Computed values

| Compound | System | Method | As-Si bond length of the newly formed bond in the product [Å] | H-Si bond length of the newly formed bond in the product [Å] |
|---|---|---|---|---|
| otherwise H-passivated Si(001)-2×1 surface with rebonded SB steps | reaction AsH3(g) → AsH2* + H* (dissociative adsorption) at the two atoms of the upper terrace's last dimer (bare Si and bare Si), cell cross-section 4.73 nm² parallel to the surface | r2SCAN+rVV10 | 2.39 | 1.50 |